Calculated properties

transition-state theory on r²SCAN+rVV10 gives the reaction Ru(chd)(CO)3 → Ru(chd)(CO)2* + CO* (Ru(chd)(CO)3 = tricarbonyl(1,3-cyclohexadiene)ruthenium) at a full inhibitor layer of aniline (bound by aniline → C6H6N* + ½ H2; 1.9 per nm²) on clean ruthenium (0001) surface (at a gas pressure of 10 Pa, in a 1.57 nm² simulation cell) (remark: not checked against measurements; from a constrained structure, not a true saddle; with estimated vibrations) a log10 of the reverse rate constant in s⁻¹ (250 °C) of 7.2 and a log10 of the reaction probability per collision (250 °C) of 0.0. transition-state theory on r²SCAN+rVV10 gives the reaction Mo(NtBu)2(NMe2)2 → Mo(NtBu)2(NMe2)* + NMe2* (Mo(NtBu)2(NMe2)2 = bis(tert-butylimido)bis(dimethylamido)molybdenum) at a full inhibitor layer of 3-hexyne (bound by hexyne → C6H9* + ½ H2; 2.8 per nm²) on bare TiN(100) slab (at a gas pressure of 10 Pa, in a 1.78 nm² simulation cell) (remark: not checked against measurements; a product has no bond to the surface, and might desorb; an unconfirmed saddle; its electronic state is in doubt; other bonds change too; the inhibitors move aside, over an unknown barrier; with estimated vibrations) a log10 of the reverse rate constant in s⁻¹ (250 °C) of 1.0.